Calculated properties

rev-vdW-DF2 predicts that monoclinic Mg2PtAuGa [C2/c, monoclinic] (remark: doubtful: it includes the strain energy of another functional's geometry) has an energy relative to the composition-weighted average of Mg2Pt2Ga and Mg2Au2Ga in their Immm forms of -3.832 meV per atom.